Calculated properties

Q: What does r²SCAN with spin–orbit coupling give for orthorhombic Cs2Th2S5 (Cmce)?
A: The valence spin splitting is 0.00 meV, the valence spin splitting coefficient α is 0.00 eV Å, the conduction spin splitting is 0.00 meV and the conduction spin splitting coefficient α is 0.00 eV Å.

Task: estimate the r²SCAN with spin–orbit coupling result for monoclinic Hg3GeS2F6 (C2/m).
Answer: valence spin splitting 0.00 meV, valence spin splitting coefficient α 0.00 eV Å, conduction spin splitting 0.00 meV and conduction spin splitting coefficient α 0.00 eV Å

Task: estimate the r²SCAN with spin–orbit coupling result for orthorhombic LaOS (Cmce).
Answer: valence spin splitting 0.00 meV, valence spin splitting coefficient α 0.00 eV Å, conduction spin splitting 0.00 meV and conduction spin splitting coefficient α 0.00 eV Å

Task: estimate the r²SCAN with spin–orbit coupling result for rhombohedral FrPaBr6 (R-3m).
Answer: valence spin splitting 0.00 meV, valence spin splitting coefficient α 0.00 eV Å, conduction spin splitting 0.00 meV and conduction spin splitting coefficient α 0.00 eV Å

Task: estimate the r²SCAN with spin–orbit coupling result for LiAuGa2S4 (I-4).
Answer: valence spin splitting 73 meV, conduction spin splitting 0.00 meV and conduction spin splitting coefficient α 0.13 eV Å

Q: What does r²SCAN with spin–orbit coupling give for AgNpO4 (P21/c)?
A: The valence spin splitting is 0.00 meV, the valence spin splitting coefficient α is 0.00 eV Å, the conduction spin splitting is 0.00 meV and the conduction spin splitting coefficient α is 0.00 eV Å.

Q: What does r²SCAN with spin–orbit coupling give for triclinic C3H4ON2S (P-1)?
A: The valence spin splitting is 0.00 meV, the valence spin splitting coefficient α is 0.00 eV Å, the conduction spin splitting is 0.00 meV and the conduction spin splitting coefficient α is 0.00 eV Å.

Task: estimate the r²SCAN with spin–orbit coupling result for Na4Hf2Ge3O12 (R-3c).
Answer: valence spin splitting 0.00 meV, valence spin splitting coefficient α 0.00 eV Å, conduction spin splitting 0.00 meV and conduction spin splitting coefficient α 0.00 eV Å

Q: What does r²SCAN with spin–orbit coupling give for orthorhombic Rb2InP (Amm2)?
A: The valence spin splitting is 7 meV, the conduction spin splitting is 15 meV and the conduction spin splitting coefficient α is 0.10 eV Å.

Task: estimate the r²SCAN with spin–orbit coupling result for PbZrO4 (I41/a).
Answer: valence spin splitting 0.00 meV, valence spin splitting coefficient α 0.00 eV Å, conduction spin splitting 0.00 meV and conduction spin splitting coefficient α 0.00 eV Å

Task: estimate the r²SCAN with spin–orbit coupling result for monoclinic Ag2Sn3Se4 (C2/m).
Answer: valence spin splitting 0.00 meV, valence spin splitting coefficient α 0.00 eV Å, conduction spin splitting 0.00 meV and conduction spin splitting coefficient α 0.00 eV Å

Q: What does r²SCAN with spin–orbit coupling give for orthorhombic LaMgON (Pca21)?
A: The valence spin splitting is 0.00 meV, the conduction spin splitting is 0.00 meV and the conduction spin splitting coefficient α is 0.10 eV Å.

Task: estimate the r²SCAN with spin–orbit coupling result for tetragonal Os(NH3)4(NO)Cl3 (I4mm).
Answer: valence spin splitting 0.00 meV, conduction spin splitting 26 meV and conduction spin splitting coefficient α 0.12 eV Å

Q: What does r²SCAN with spin–orbit coupling give for triclinic C12H32Cl2MgN4O6 (P-1)?
A: The valence spin splitting is 0.00 meV, the valence spin splitting coefficient α is 0.00 eV Å, the conduction spin splitting is 0.00 meV and the conduction spin splitting coefficient α is 0.00 eV Å.

Task: estimate the r²SCAN with spin–orbit coupling result for monoclinic C6H15CdN9O3 (Cc).
Answer: valence spin splitting 0.00 meV and conduction spin splitting 2 meV

Q: What does r²SCAN with spin–orbit coupling give for orthorhombic SrLaAgS3 (Pnma)?
A: The valence spin splitting is 0.00 meV, the valence spin splitting coefficient α is 0.00 eV Å, the conduction spin splitting is 0.00 meV and the conduction spin splitting coefficient α is 0.00 eV Å.

Q: What does r²SCAN with spin–orbit coupling give for monoclinic Y2ZnTiO6 (P21/c)?
A: The valence spin splitting is 0.00 meV, the valence spin splitting coefficient α is 0.00 eV Å, the conduction spin splitting is 0.00 meV and the conduction spin splitting coefficient α is 0.00 eV Å.

Q: What does r²SCAN with spin–orbit coupling give for triclinic C16H12N2O4PbS (P-1)?
A: The valence spin splitting is 0.00 meV, the valence spin splitting coefficient α is 0.00 eV Å, the conduction spin splitting is 0.00 meV and the conduction spin splitting coefficient α is 0.00 eV Å.

Q: What does r²SCAN with spin–orbit coupling give for Na6MoAs4 (P63mc)?
A: The valence spin splitting is 0.00 meV and the conduction spin splitting is 0.00 meV.

Q: What does r²SCAN with spin–orbit coupling give for orthorhombic RbTlCl2F2 (Cmcm)?
A: The valence spin splitting is 0.00 meV, the valence spin splitting coefficient α is 0.00 eV Å, the conduction spin splitting is 0.00 meV and the conduction spin splitting coefficient α is 0.00 eV Å.

Task: estimate the r²SCAN with spin–orbit coupling result for GaS (Pnnm).
Answer: valence spin splitting 0.00 meV, valence spin splitting coefficient α 0.00 eV Å, conduction spin splitting 0.00 meV and conduction spin splitting coefficient α 0.00 eV Å

Task: estimate the r²SCAN with spin–orbit coupling result for monoclinic ordered CdSnAs1.5P0.5 (C2).
Answer: valence spin splitting 6 meV, valence spin splitting coefficient α 1.1 eV Å, conduction spin splitting 3 meV and conduction spin splitting coefficient α 1.0 eV Å

Task: estimate the r²SCAN with spin–orbit coupling result for monoclinic C7H8ClNO2 (P21/c).
Answer: valence spin splitting 0.00 meV, valence spin splitting coefficient α 0.00 eV Å, conduction spin splitting 0.00 meV and conduction spin splitting coefficient α 0.00 eV Å

Task: estimate the r²SCAN with spin–orbit coupling result for monoclinic C10H15NO3 (P21).
Answer: valence spin splitting 0.00 meV and conduction spin splitting 0.00 meV